Calculated properties

formula, symmetry, method, minimum optical phonon frequency ω_min at the Γ point (imaginary modes negative) [1/cm]
monoclinic Si₃GeSn₂, "Cm, no. 8", PET-OMAD-S (machine-learned potential), 53.24
rhombohedral InAgGe₂O₆, "R3̄, no. 148", DFT (PBEsol), 22.49